Calculated properties

| compound | symmetry | system | functional | remark | result |
|---|---|---|---|---|---|
| tetragonal InPd6Fe | P4/mmm | nickel substituting for iron, 1 in 4 | r²SCAN | - | density of states within about 0.4 eV of the Fermi level 0.732 states/eV per atom; spin polarisation near the Fermi level -22.89 %; net spin moment of the cell 15.69 μB; largest spin moment on one atom 3.595 μB |
| monoclinic Ga6In2AsSb7 | Cm | neutral vacant gallium site (site 5 of 6), 48-atom cell, from the pure elements | r2SCAN+rVV10 | - | defect formation energy 2.70 eV |
| MgMoF6 | C2/m | sheet, 1 layer | HSE06+D3 | - | mean distance to the nearest neighbour 1.958 Å; height between the outermost atoms 2.446 Å; lattice constant a 6.263 Å |
| tetragonal NiCo2Ta(100) surface | I-4m2 | 9.0 Å film | GGA-PBEsol | - | mean distance to the nearest neighbour 2.473 Å; distance between the film's outermost nuclei 7.167 Å; shortest distance between two atoms 2.425 Å |
| tetragonal Ta2Ti(110) surface | I4/mmm | 11.6 Å film | r²SCAN | - | mean distance to the nearest neighbour 2.747 Å; distance between the film's outermost nuclei 9.203 Å; shortest distance between two atoms 2.712 Å |
| W6Ni7 | R-3m | (10-11) surface, 4.0 Å film | r2SCAN+rVV10 | - | surface energy 3.56 J/m² |
| tetragonal ZnAgMg2Ba(100) surface | I4mm | 4.6 Å film | HSE06 | doubtful | density of states within about 0.2 eV of the Fermi level 0.488 states/eV per atom |
| monoclinic Sc3TeSe | P2_1/m | - | HSE06 | doubtful: it includes the strain energy of another functional's geometry | energy of formation -1.18 eV per atom |
| PdAu3Sn6 | P3m1 | - | GGA-PBEsol | - | lowest optical phonon at the zone centre (negative if imaginary) 26.46 cm⁻¹ |
| orthorhombic Co2Y7Te2 | Imm2 | selenium substituting for tellurium (8-fold site), 1 in 6 | r²SCAN | - | substitution energy -0.65 eV |
| monoclinic SrPO3F | P2_1/c | neutral vacant oxygen site (site 2 of 3), 24-atom cell, from the pure elements | MACE-MPA-0 (machine-learned potential) | - | defect formation energy 4.62 eV |
| MnB4 | - | (010) film, about 11 Å thick, with C for the outermost B | GGA-PBEsol | - | spin polarisation near the Fermi level 0.58 %; largest spin moment on one atom 0.851 μB |
| TiHfZrTaSe8 | P2/m | - | r2SCAN+D3(BJ) | - | energy of formation -1.31 eV per atom |
| RhPdNiAl | F-43m | neutral Ni-on-Pd antisite, 32-atom cell | PBEsol+DMFT | - | largest lasting moment of a d shell in the paramagnet 0.731 μB; largest instantaneous moment of a d shell 1.146 μB |
| tetragonal ordered In0.8Ga0.2P(100) surface | I-4m2 | 4.1 Å film | vdW-DF2 | - | ionization potential 5.60 eV |
| rhombohedral HgNa2K2As2(0001) surface | R-3m | 9.4 Å film | HSE06 | - | mean distance to the nearest neighbour 2.916 Å; distance between the film's outermost nuclei 7.131 Å; shortest distance between two atoms 2.488 Å |